MoF6 adsorbed on the F-precovered (9.7 nm⁻²), Si-terminated (112) surface of tetragonal MoSi2, A = 1.24 nm²; rev-vdW-DF2 (remark: the surface itself rearranges; the layer rearranges into a higher form than its reference, and a lower one may exist; an adsorbed state may be short-lived; may include a further rebuilding of the surface); d_min(F–Si), adsorbate F to surface Si 1.71 Å; d_max(Mo-F) within the adsorbate 2.26 Å
atomic F adsorbed on Si(111), with one OH on each top Si atom, coverage of 0.87 nm⁻²; r2SCAN+rVV10 (remark: an idealized termination; a bond of the surface opens); d_min(F_ads-Si_surf) 1.62 Å
WF6 on unpassivated NiSi(010) in Pnma notation (short axis = b), not dissociated, surface concentration 0.89E14 cm-2; vdW-DF2 (remark: partly dissociated, with a bond stretched by over 18%; the thin slab distorts; the surface is metastable, as it has a lower form; at best metastable, as a reacted form is lower in r2SCAN+rVV10); d_min(F_ads-Si_surf) 1.81 Å
adsorbed XeF2 on clean CoSi2(111) with a Si–Co–Si triple layer as the outermost layer, coverage 0.91 per nm², reacted: split into Xe (unbound) and 2 × F (on Si), 2 Xe-F bonds opened; vdW-DF2; d_min(F_ads-Si_surf) 1.64 Å